Computed values

According to r²SCANh, Pt4Na2SeS5 (Cm, monoclinic) has a calculated band gap of 1.74 eV.

According to DFT (PBEsol), BAlPSb (Fmm2, orthorhombic) has a formation energy of 0.06 eV per atom.